O6Sr3V2 (space group C2/m) by DFT-r2SCAN → net magnetization 0.36 Bohr magnetons per atom
PtRu5 (space group Pmmn), -0.75% isotropic strain within the (001) plane by SCAN → average DOS within approximately ±0.4 eV of the Fermi level 0.874 states/eV per atom
FePt2Ni9 (space group P4/mmm) by DFT-PBEsol → average DOS within approximately ±0.4 eV of the Fermi level 1.275 states/eV per atom, near-E_F spin polarization -57.26 %, largest atomic spin magnetic moment 2.921 μ_B
Au5Ag (space group P2/m), +1.2% biaxial strain in the (001) plane by DFT-PBEsol → average DOS within approximately ±0.2 eV of the Fermi level 0.250 states/eV per atom, average in-plane stress (tensile positive) 2.952 GPa
PtS4W (space group P2/m) by rev-vdW-DF2 → cell parameter a 5.334 Å, cell length b 3.410 Å, cell length c 6.237 Å, theoretical density 7.427 g/cc, mean nearest-neighbour distance 2.412 Å, interaxial angle β in the conventional cell 91.67 °
ordered Hf0.25Zr0.75Se2 (space group P-4m2) by DFT-PBE (remark: doubtful: it includes the strain energy of another functional's geometry) → formation energy from the elements -1.06 eV/atom
Cu2FeSe4Ti (space group I-42m) by DFT-PBEsol → average DOS within approximately ±0.4 eV of the Fermi level 0.557 states/eV per atom, largest atomic spin magnetic moment 2.936 μ_B
In3NSb2 (space group P3m1), in the In3NAs2 lattice by DFT-r2SCAN → mean nearest-neighbour distance 2.401 Å, average nearest-neighbor distance at the 4-coordinate Sb site 2.635 Å
ordered AgInS0.5Se1.5 (space group C2), -2.25% uniaxial deformation along [100] by DFT (LDA) → maximum distance from S to its first-shell neighbors 2.477 Å, average transverse strain 0.887 %
Mg10GeBi (space group C2), at 4.5 GPa by DFT-PBE → average DOS within approximately ±0.4 eV of the Fermi level 0.425 states/eV per atom
MgZnO2 (space group P3m1), -2.25% biaxial strain in the (0001) plane by PBEsol+D3(BJ) → strain energy per atom 7.179 meV atom⁻¹, average in-plane stress (tensile positive) -4.357 GPa
ordered Sn0.125Si0.875C (space group P3m1) by DFT-r2SCAN (remark: doubtful: it includes the strain energy of another functional's geometry) → formation energy from the elements -0.14 eV/atom